DFT results

Task: estimate the r2SCAN with semicore states result for an O atom (bonded to 1 In, 2 Ga and 1 Zn at 1.87 to 2.27 Å) in amorphous InGaZnO4 (defect-free, quenched sample 6) (remark: such values missed their lab check; a learned potential made the glass).
Answer: C_Q (e²qQ/h) of ¹⁷O 2.77 MHz